First-principles data

Calculations on Bi₂Se₃ (Immm) with r2SCAN+rVV10 yield a share of Bi s in the valence edge of 13 %.